Computed values

[ωB97X-D3(BJ)] the gas-phase protolysis BBr3 + CH3C(O)OH → BBr2OC(CH3)(O) + HBr: B-Br distance (reacting bond in the first reactant) = 1.89 Å, B-Br Mayer bond order (reacting bond in the first reactant) = 1.38, Hirshfeld charge on the B in the first reactant = 0.09 e, H-O distance (reacting bond in the second reactant) = 0.97 Å, H-O Mayer bond order (reacting bond in the second reactant) = 0.95
[ωB97X-D3(BJ)] BBr3 + H2O2 → BBr2OOH + HBr TS (protolysis, gas phase), singlet reaction channel: B-Br distance (breaking bond) = 2.37 Å, B-Br Mayer bond order (breaking bond) = 0.65, H-O distance (breaking bond) = 1.29 Å, H-O Mayer bond order (breaking bond) = 0.34, B-O distance (forming bond) = 1.49 Å, B-O Mayer bond order (forming bond) = 1.04